DFT results

* orthorhombic MnCa₃N₃ [Cmcm, no. 63]: r²SCAN formation energy from the elements -1.04 eV/atom
* cubic InMn₃C [Pm3̄m, no. 221], (100) facet, terminated by Mn₂C over MnIn: r²SCAN work function Φ 4.07 eV